DFT results

Q: What does r²SCAN give for PrCuCd in P-62m?
A: The CIELAB lightness L* is 80, the CIE 1976 a* coordinate is -3, the CIELAB b* (+ yellow, − blue) is 6 and the CIELAB chroma C* is 7.

Q: What does r²SCAN give for rhombohedral AuScS<sub>2</sub> in No. 160?
A: The volume per atom is 20.6 Å³/atom.

Task: estimate the r2SCAN+rVV10 shifted to the HSE06 gap result for monoclinic ZnPaBr<sub>6</sub> in No. 12.
Answer: index of refraction along b at a wavelength of 589 nm 1.93, refractive index n for 589 nm light polarised at 52° to the c axis 2.00 and n(589 nm) at 33° from the a axis 2.01

Task: estimate the r²SCAN result for rhombohedral Co<sub>2</sub>PtSi<sub>4</sub> in No. 166.
Answer: Co 3d PDOS per atom integrated over occupied states 8.1, barycentre of the filled part of the Co 3d band referenced to the Fermi energy -2.17 eV, Pt 5d PDOS per atom integrated over occupied states 8.9, barycentre of the filled part of the Pt 5d band referenced to the Fermi energy -4.18 eV, Si 3p PDOS per atom integrated over occupied states 2.7 and barycentre of the filled part of the Si 3p band referenced to the Fermi energy -4.47 eV